β-silicon nitride in P63/m, No. 176, germanium at the nitrogen position (Ge(N)), charge +2, spin 1/2, on the N site with 3 Si at a mean 1.73 Å, about C1 symmetry, nucleus: Si with 3 N at 1.68 to 1.70 Å and 1 Ge at 2.35 Å, 2.35 Å from the atom with the most spin | DD-PBE0 on HSE06 geometries (remark: this charge is never the stable one) | site spin magnetisation (Voronoi-cell integration): 0.153 electrons
α-quartz SiO2 in P3221, Ge on Si's site next to interstitial F, charge 0, spin 1/2, about C1 symmetry, nucleus: F with 1 Ge at 1.82 Å and 1 O at 2.02 Å, part of the defect, 2.02 Å from the atom with the most spin | HSE (remark: HSE06, which gave the structure, may spread the hole too far) | site spin magnetisation (Voronoi-cell integration): 0.232 electrons | net s-electron spin within the atom's projector augmented-wave sphere: 0.004 electrons | spin-up minus spin-down p occupation in the atom's PAW sphere: 0.225 electrons
diamond cubic silicon in Fd-3m, No. 227, carbon–germanium defect pair (C(i)–Ge(Si)), charge +1, spin 1/2, about Cs symmetry, nucleus: Si with 4 Si at 2.34 to 2.36 Å, 3.28 Å from the atom with the most spin, mean of 2 alike | HSE (remark: sensitive to the k-mesh) | site spin magnetisation (Voronoi-cell integration): 0.036 electrons | net s-electron spin within the atom's projector augmented-wave sphere: 0.003 electrons | spin-up minus spin-down p occupation in the atom's PAW sphere: 0.014 electrons | d-orbital spin population in the atom's PAW sphere: 0.001 electrons
monoclinic HfO2 in P21/c, interstitial Hf, charge +3, spin 1/2, about C1 symmetry, nucleus: Hf with 7 O at 2.00 to 2.33 Å and 1 Hf at 2.56 Å, 2.56 Å from the atom with the most spin | r2SCAN on HSE06 geometries | site spin magnetisation (Voronoi-cell integration): 0.303 electrons
zinc blende silicon carbide, hydrogen–vacancy defect pair (H(i)–V(C)), 3C polytype, charge 0, spin 1/2, about C2v symmetry, nucleus: Si with 4 C at 1.87 to 1.89 Å, 3.0 Å from the atom with the most spin, mean of 4 alike | r2SCAN on HSE06 geometries | site spin magnetisation (Voronoi-cell integration): 0.009 electrons
monoclinic gallium(III) oxide, vacancy–germanium defect pair (V(Ga)–Ge(Ga)), charge -1, spin 1/2, on the Ga site with 4 O at a mean 1.84 Å and the Ga site with 4 O at a mean 1.84 Å, about Cs symmetry, nucleus: Ga with 4 O at 1.83 to 1.87 Å, 4.14 Å from the atom with the most spin, mean of 2 alike | HSE (remark: this charge is never the stable one) | site spin magnetisation (Voronoi-cell integration): 0.000 electrons | d-orbital spin population in the atom's PAW sphere: 0.001 electrons